compound; case; method; remark; shortest edge length of the pseudo-cubic unit cell [Å]; intermediate pseudo-cubic cell parameter [Å]; longest pseudocubic lattice constant [Å]
polar Pca2₁ phase of Hf0.5Zr0.5O2 with 3.12 cat.% Ba and compensating vacancies on 1.56% of O sites; epitaxially strained to the (001) plane of the polar phase at +1% biaxial strain, in its own lowest-energy orientation, single Zr16Hf15BaO63 SQS; r2SCAN; not checked against measurements; 5.038; 5.105; 5.341